DFT results

According to evGW0@PBEsol, Ag6TeO6 (space group R-3, #148) has a calculated band gap E_g of 1.17 eV.
According to SCAN+rVV10, Ga2Ti2O7 (space group C2/m) has an orientationally averaged effective hole mass (harmonic average) of 1.742 mₑ.
At the DFT-r2SCAN level, Hf4BC3 (space group Pm-3m, #221) shows a volume per atom of 12.8 Å^3/atom.
According to DFT-r2SCAN, B1 PbS ((110) plane strained biaxially by +0.5%) has a lowest ω_opt(Γ) (< 0 if imaginary) of 30.25 cm⁻¹.